DFT results

| crystal | symmetry | functional | average net Bader charge per La atom [e] | average net Bader charge per Pd atom [e] | average net Bader charge per P atom [e] |
|---|---|---|---|---|---|
| La2Pd8P | Amm2 | r2SCAN | 1.68 | -0.40 | -0.18 |